formula & case & method & remark & Rice-Wang embrittlement energy per solute atom, signed negative for embrittlers and positive for cohesion enhancers, solute at its lowest-energy site on either fracture surface [eV] \\
\hline
Ru solute at the Σ9(114)[1$\bar{1}$0] STGB in fcc Cu & one impurity atom per 1.08 nm² & PBEsol & only its sign in r2SCAN was checked against measurements & 0.44 \\